Formula	Symmetry	Theory	Mass that the first step gives off as F2 [%]
PbAlF7	Cmme	r2SCAN+rVV10	5.2
CaRhF₇	P2₁	r2SCAN	6.9